compound; case; method; remark; result
a Si dangling bond (backed by one Ge, one O and one Si) near the interface of SiO2 on Si0.5Ge0.5(001) strained to Si; 0.7 Å into the Si0.5Ge0.5 from interface 2, total charge 0, reaction: Si• + H2 → Si-H + H; HISS; "one path at one site in one model; the released atom ends up bonded, not free; the same calculation in HSE06 missed its lab check"; "Ea,fwd 0.61 eV; Ea,rev 0.72 eV; reaction energy -0.11 eV"
gas-phase reaction Sn(guan)2 → Sn(guan) + guan; guan: N,N'-diisopropyl-2-dimethylamidoguanidinato; a collision-limit estimate on ωB97M-V//PBE0-D3(BJ); not checked against measurements; "log10 of the upper limit to the high-pressure-limit rate constant (s⁻¹) at 200 °C -11.0; log10 of the upper limit to the high-pressure-limit rate constant (s⁻¹) at 300 °C -5.2; log10 of the upper limit to the high-pressure-limit rate constant (s⁻¹) at 400 °C -1.2"